Rb3FeO3 (C2/m), tin-on-iron substitution, on 1 of 6 sublattice sites / mBEEF (remark: doubtful) / theoretical largest energy gap near the Fermi level: 0.883 eV
Sc5ZrAu4 (P4/mmm), zinc-on-gold substitution (site 2 of 2), on 1 of 16 sublattice sites / rev-vdW-DF2 / density of states within about 0.4 eV of the Fermi energy: 0.951 states/eV per atom
HfTiBi (Pnma) / PET-OMAD-S (machine-learned potential) (remark: without LO-TO splitting) / top zone-centre optical mode: 293 cm^-1
LiCu2TaSe4 (P-42m), chlorine-on-selenium substitution, on 1 of 16 sublattice sites / DFT-r2SCAN / substitutional energy: 0.91 eV
MnNiSe2 (P-3m1) / DFT-r2SCAN / magnetization M: 1.72 μ_B/atom
Sn2PtS6 (C2/m), atomically thin sheet, layer count 2 / GAM / E_vac − E_CBM: 4.76 eV
BiSbSe3 (Pmn21), atomically thin sheet, layer count 2 / rVV10 / hole effective mass (harmonic mean over directions): 0.694 m₀
Mg3PdGa2Al3 (P-62m), (10-10) surface, 5.9 Å film / DFT-PBEsol / surface energy σ: 1.06 J m-2
YAuSi (P-62m), (10-10) slab, 6.0-Å-thick slab / r²SCAN+rVV10+SOC / density of states within about 0.2 eV of the Fermi energy: 0.516 states/eV per atom
Ca2GaSi (Amm2), (010) surface, 6.6 Å film / vdW-DF-cx / vacuum work function: 2.65 eV
Rh4PtGa5 (P4/mmm) / GAM (remark: doubtful: it includes the strain energy of another functional's geometry) / E_form: -0.93 eV atom⁻¹
TaNbNi (Fddd), (100) slab, 6.3-Å-thick slab / DFT-r2SCAN / vacuum work function: 4.33 eV
PbCdOCl2 (P21/c), neutral Cd-on-Pb antisite, 40-atom cell, from the pure elements / SOGGA (remark: doubtful: it includes the strain energy of another functional's geometry) / formation energy E_f: 1.23 eV
ScMnF5 (C2/c), indium-on-manganese substitution, on 1 of 4 sublattice sites / DFT-HSE06 / theoretical largest energy gap near the Fermi level: 2.397 eV / theoretical highest occupied to lowest unoccupied eigenvalue gap: 1.763 eV / total spin magnetic moment of the cell: 16 Bohr magnetons / largest local magnetic moment (spin contribution): 4.395 Bohr magnetons
NbNi3Se4 (P-43m), copper-on-nickel substitution, on 1 of 12 sublattice sites / DFT-HSE06 / theoretical largest energy gap near the Fermi level: 1.392 eV / theoretical highest occupied to lowest unoccupied eigenvalue gap: 1.392 eV / total spin magnetic moment of the cell: 11 Bohr magnetons / largest local magnetic moment (spin contribution): 0.975 Bohr magnetons
Li2AgAsSe4 (I-42m) / DFT-r2SCAN / average volume per atom: 24.3 Å³/atom